Calculated properties

According to r2SCAN+rVV10, KSO2Br (Pmmn, no. 59) has a principal EFG component V_zz at the K site of 1.10 ×10²¹ V/m², an asymmetry parameter of the electric field gradient at K of 0.33, a magnitude of e²qQ/h at the K site of 1.60 MHz, a K NQR frequency ν_NQR (highest line) of 0.816 MHz, a principal EFG component V_zz at the S site of -17.4 ×10²¹ V/m² and an asymmetry parameter of the electric field gradient at S of 0.53.